Simulation summary

H<sub>i</sub>• bound to lattice nitrogen at the (21-30) 180° domain boundary of wurtzite AlN, IDB*, kink density 1 per 2.5 cells, wall displacement via kink migration, charge +1, wall coverage one defect per 123 Å² by HSE06 on r²SCAN+rVV10 geometries (remark: not checked against measurements; uncorrected for its images' field, which can attract the wall) => energy of attraction between the defect and the domain wall (negative if they repel) 0.541 eV, abs(E<sub>domain</sub> 1 − E<sub>domain</sub> 2) of the defect 0.000 eV
TiC (Fm-3m), germanium impurity atoms dissolved, element-rich limits at μ<sub>i</sub> = μ<sub>i</sub>(pure element) or where a vacancy formation energy reaches zero, other compounds neglected by RPBE on r²SCAN geometries (remark: the same calculation in r2SCAN missed its lab check) => Ti-rich equilibrium activation enthalpy of diffusion via V_C, with its most stable site as the zero of energy 2.24 eV, activation energy for C-vacancy-mediated diffusion at equilibrium under C-rich conditions, referenced to the most stable site 2.74 eV
NaCl (Fm-3m), under (111)[11-2] shear, all other stress components relaxed by r2SCAN (remark: past the first instability in r2SCAN) => volumetric strain at a shear strain of 49% 22.8 %
R3m phase of InGaZnO<sub>4</sub> with tin impurities occupying 6.25% of the zinc lattice sites (7.7×10²⁰ per cm³), layered Ga/Zn ordering, periodically repeated neutral impurities, r2SCAN lattice of the pure host crystal, spin-orbit coupling not included by r2SCAN (remark: not checked against measurements) => doped-to-undoped band velocity ratio at the Fermi surface, corrected for supercell band folding 0.98, spectral weight of the unfolded band at the Fermi surface 78 %, tin admixture in the band at the Fermi energy 4.6 %, contribution of the replaced host atom to the band at the Fermi surface before doping 0.5 %
C_i near the Al<sub>2</sub>O<sub>3</sub>/4H-SiC(0001) interface, interface 1 of 4H-SiC(0001) (Si face) with Al<sub>2</sub>O<sub>3</sub>, 4.4 Å into the 4H-SiC, 1 C + 2 Si neighbours bonded for q = +2, 1 C + 3 Si for q = -2 by HSE06 (remark: one site in one model; this method missed its lab check) => isotropic C-13 hyperfine coupling of the atom with the most spin at charge state -1 31.9 MHz
monoclinic HfO<sub>2</sub> (P2<sub>1</sub>/c), pair made of a Nb-for-Hf substitution and a Si-for-Hf substitution, total spin moment of 1 μB in the -2 charge state and 2 μB in the -3 charge state by DD-r²SCAN (remark: may be a broken-symmetry spin state; the pair isn't bound at some charges; such values missed their lab check) => vertical photoionisation energy for electron release from charge state -3 1.87 eV
clean amorphous Al<sub>2</sub>O<sub>3</sub> surface, Cl atom (bonded to Al of the surface) of reacted SiMe3Cl (split into C3H9Si (on O) and Cl (on Al)), surface coverage 0.90 nm⁻² by HSE06 ΔSCF on r²SCAN+rVV10 geometries (remark: its lab check passed, but had no case like this; one small patch, and a learned potential made the glass; other products may be lower) => Cl 2p3/2 binding energy (referenced to the vacuum level of the adsorbate-free surface, calibrated to one measured line) 204.40 eV
ligand exchange [VO(C<sub>6</sub>H<sub>5</sub>O<sub>2</sub>)(OH)(H<sub>2</sub>O)<sub>2</sub>]⁺ + C<sub>6</sub>H<sub>6</sub>O<sub>2</sub> → [VO(C<sub>6</sub>H<sub>5</sub>O<sub>2</sub>)<sub>2</sub>(H<sub>2</sub>O)<sub>2</sub>]⁺ + H<sub>2</sub>O in water, ligand, in any protonation state: catecholate by ωB97M-V/C-PCM//B3LYP-D4 with no outer waters (remark: not checked against measurements, and ωB97M-V/SMD's mean absolute error on binding constants is 9.3 log units) => log10 equilibrium constant (25 °C) 0.0
lateral W transport along the coincidence interface of the (111) face of Rh with the Si-terminated (111) face of 3C-SiC, domain-matched at 4:3 surface unit cells, 30° twist, SiC carrying strains of 0.7% and 0.7% by r2SCAN (remark: this method missed its lab check; an idealized interface) => E<sub>m</sub> of the substitutional W–Rh vacancy pair along [-101] 2.42 eV, E<sub>m</sub> of the substitutional W–Rh vacancy pair along [1-21] 2.42 eV
HfO<sub>2</sub>/SiO<sub>2</sub> on s-Si<sub>0.75</sub>Ge<sub>0.25</sub>(001) (pseudomorphic to Si), Ge atom (bonded to 3 Si at 2.38 to 2.48 Å; 2.2 Å from the defect's centre; 3.2 Å into the Si0.75Ge0.25 from the Si0.75Ge0.25/SiO2 interface at the channel's upper face) at a Si vacancy (charge -1; spin moment 1 μB; 1.7 Å into the Si0.75Ge0.25 from the Si0.75Ge0.25/SiO2 interface at the channel's upper face) in a stack by r²SCAN ΔSCF on HSE06 geometries (remark: atoms' shifts narrowly missed their lab check; one small model of the interface; the alloy is an ordered stand-in; the mean of any spin-split line; atoms move off their sites) => Ge 2p core-level shift relative to the mean binding energy inside defect-free Si<sub>0.75</sub>Ge<sub>0.25</sub> -0.94 eV
reaction Ru(acac)2(CO)2* → Ru(acac)2(CO)* + CO* on Ru(10-15) precovered with 5.9 CO per nm², 1.69 nm² cell, acac: acetylacetonate by harmonic transition-state theory on optB88-vdW//rev-vdW-DF2 (remark: the same calculation in rev-vdW-DF2 missed its lab check on clean surfaces' barriers; may be too fast, as any rise to the separated fragments isn't counted) => log10 of the rate constant of the forward reaction in s⁻¹ at 200 °C 12.2, log10 of the rate constant of the forward reaction in s⁻¹ at 300 °C 12.3, log10 of the rate constant of the forward reaction in s⁻¹ at 400 °C 12.4
substitutional Mn at an Al site of the coincidence interface joining Al-terminated θ-phase CuAl<sub>2</sub>(001) to N-terminated WC-structured TaN(0001), interfacial solute density of one atom per 1.08 nm², 3:15 surface cells in coincidence at 15°, TaN side strained by 0.1% and -3.7% by RPBE (remark: not checked against measurements; an idealized interface, with no sites tried inside the TaN) => lowest segregation energy, referenced to a substitutional site in bulk CuAl<sub>2</sub> (negative values favour segregation) -0.70 eV